beta-SiC, Ge incorporated on the C sublattice, charge +2, 2 unpaired electrons, no free-carrier scattering, 1e20 defects/cm³, 300 K, relaxation-time approximation / HSE06 (partly with r²SCAN force constants) + T-matrix and Boltzmann transport (remark: the same calculation in r2SCAN missed its lab check on dopants that give free carriers; the defect's scattering is probably a little low; leaves out scattering by the defect's spin or reorientation; may not be converged in the phonon mesh; rough, as its electronic state depends on the k-points) / frequency up to which the spectral thermal conductivity integrates to 50% of κ_lat 1.9 THz / phonon mean free path (MFP) at which cumulative κ reaches 50% of the total 3100 nm
zinc blende BAs, O incorporated on the As sublattice, charge +1, O relaxed off the site, no free-carrier scattering, 1e20 defects/cm³, 300 K, relaxation-time approximation / HSE06 (partly with r²SCAN force constants) + T-matrix and Boltzmann transport (remark: the same calculation in r2SCAN missed its lab check on dopants that give free carriers; from a small supercell, whose images affect the defect strongly) / frequency up to which the spectral thermal conductivity integrates to 50% of κ_lat 1.8 THz / phonon mean free path (MFP) at which cumulative κ reaches 50% of the total 800 nm
cubic InAs in F-43m, F incorporated on the As sublattice, neutral, F relaxed off the site, like an interstitial beside a vacancy, 1e20 defects/cm³, 300 K, relaxation-time approximation / HSE06 (partly with r²SCAN force constants) + T-matrix and Boltzmann transport (remark: the same calculation in r2SCAN missed its lab check; rough, as a distortion around the defect is nearly unstable) / frequency up to which the spectral thermal conductivity integrates to 50% of κ_lat 0.75 THz / phonon mean free path (MFP) at which cumulative κ reaches 50% of the total 380 nm
C in Fd-3m, substitutional Gd dopant, charge -1, no free-carrier scattering, 1e20 defects/cm³, 300 K, relaxation-time approximation / r²SCAN + T-matrix and Boltzmann transport (remark: this method missed its lab check on dopants that give free carriers) / frequency up to which the spectral thermal conductivity integrates to 50% of κ_lat 13 THz / phonon mean free path (MFP) at which cumulative κ reaches 50% of the total 110 nm